Calculated properties

1. Sr-La-Bi compound SrLa2Bi9 [P4/mmm], v_Bi[0] (site 3 of 4), simulation box of 24 atoms: vdW-DF2 mean density of states in a window of roughly ±0.4 eV centred on EF 0.570 states/eV per atom
2. Mg4LaCu [P-62m], Sn substituting for Mg (next to 2 Cu, 2 La and 8 Mg), 1 in 24: LDA mean density of states in a window of roughly ±0.4 eV centred on EF 0.538 states/eV per atom
3. ordered Ta0.375Nb0.625P [Cm], Ge_P (site 4 of 8), 1 of 16 replaced: r2SCAN+SOC mean density of states in a window of roughly ±0.4 eV centred on EF 0.305 states/eV per atom
4. La-Zn-Ga compound LaZn5Ga2 [Immm]: PBEsol mean density of states in a window of roughly ±0.4 eV centred on EF 0.281 states/eV per atom
5. TiTaO4 [Cmm2], Pt substituting for Ti (site 2 of 3), 1 in 6: HSE06 mean density of states in a window of roughly ±0.4 eV centred on EF 0.077 states/eV per atom, spin polarisation in the vicinity of the Fermi level 53.86 %, M_tot per cell 4 μB, largest local magnetic moment (spin contribution) 0.701 μB
6. Mo-Ru-Al compound MoRu4Al3 [P4/mmm]: r2SCAN mean density of states in a window of roughly ±0.4 eV centred on EF 0.389 states/eV per atom
7. Ta2NbW3 [C2/m], Hf substituting for Ta (site 2 of 3), 1 in 12: PBEsol mean density of states in a window of roughly ±0.4 eV centred on EF 0.751 states/eV per atom
8. Sn3SbBi3 [P-1], Bi_i[0], simulation box of 28 atoms: LDA mean density of states in a window of roughly ±0.4 eV centred on EF 0.529 states/eV per atom
9. AgBiTe2 [R-3m], I substituting for Te, 1 in 14: r2SCAN (remark: doubtful) mean density of states in a window of roughly ±0.4 eV centred on EF 0.231 states/eV per atom
10. tantalum selenide Ta2Se, v_Ta[0] (14-fold site) in a sheet, simulation box of 54 atoms: r2SCAN mean density of states in a window of roughly ±0.4 eV centred on EF 0.540 states/eV per atom
11. Pt-Sn compound Pt2Sn3 [P63/mmc], Ge_Pt, x_Ge = 6.25%: HSE06 mean density of states in a window of roughly ±0.4 eV centred on EF 0.265 states/eV per atom
12. cobalt gallium boride Co21Ga2B6 [Fm-3m], P_B, 1 of 6 replaced: PBEsol mean density of states in a window of roughly ±0.4 eV centred on EF 1.133 states/eV per atom, spin polarisation in the vicinity of the Fermi level -37.75 %, M_tot per cell 18.92 μB, largest local magnetic moment (spin contribution) 1.634 μB
13. AuAg3In2 [P3m1], Cd substituting for Ag (site 4 of 6), 1 in 24: r2SCAN mean density of states in a window of roughly ±0.4 eV centred on EF 0.317 states/eV per atom
14. Mg-La compound MgLa7 [Fm-3m], La_Mg[0], simulation box of 32 atoms: r2SCAN+SOC mean density of states in a window of roughly ±0.4 eV centred on EF 1.334 states/eV per atom
15. Na3Pt10Si5 [R32], Au substituting for Pt (site 1 of 3), 1 in 20: rVV10 mean density of states in a window of roughly ±0.4 eV centred on EF 0.318 states/eV per atom
16. Mg3Ir2RhSn3 [P-62m], neutral Mg-on-Sn antisite, 27-atom cell: r2SCAN+rVV10 mean density of states in a window of roughly ±0.4 eV centred on EF 0.416 states/eV per atom
17. tantalum aluminum carbide Ta4AlC3 [P63/mmc], Ti_Ta (6-fold site), x_Ti = 4.17%: PBEsol mean density of states in a window of roughly ±0.4 eV centred on EF 0.292 states/eV per atom
18. calcium magnesium yttrium oxide CaMgY2O8 [Cm]: r2SCAN (remark: doubtful: the average over energy may be far from the value at the Fermi level itself, and can even change the other way) mean density of states in a window of roughly ±0.4 eV centred on EF 0.785 states/eV per atom
19. Mg-Ni compound MgNi3 [P-4m2], Pd_Ni (12-fold site), x_Pd = 5.56%: SCAN+rVV10 mean density of states in a window of roughly ±0.4 eV centred on EF 1.072 states/eV per atom
20. manganese silver indium selenide MnAgIn2Se4 [I-42m], Ag_In[0], simulation box of 32 atoms: PBEsol mean density of states in a window of roughly ±0.4 eV centred on EF 0.247 states/eV per atom, spin polarisation in the vicinity of the Fermi level -53.48 %, M_tot per cell 18.63 μB, largest local magnetic moment (spin contribution) 4.069 μB
21. Y3Cu4Ga4 [Immm]: PBEsol mean density of states in a window of roughly ±0.4 eV centred on EF 0.606 states/eV per atom
22. Ti3Ni4Ge2Si2 [Immm]: TM mean density of states in a window of roughly ±0.4 eV centred on EF 0.544 states/eV per atom
23. BaPd2Al [R-3m]: PBEsol mean density of states in a window of roughly ±0.4 eV centred on EF 0.452 states/eV per atom
24. Ag-Cu compound Ag5Cu2 [I4/mmm], v_Ag[0] (site 3 of 3), simulation box of 35 atoms: r2SCAN mean density of states in a window of roughly ±0.4 eV centred on EF 0.266 states/eV per atom